{"compound": "orthorhombic NbLaPb2S2O4", "space_group": "Pmm2", "method": "MACE-MPA-0 (machine-learned potential)", "remark": "doubtful: the cell and its end members may not have kept one structure", "energy of mixing from Pb2LaNbO6 and Pb2LaNbS6 in the Pmm2 structure [meV/atom]": 114.7}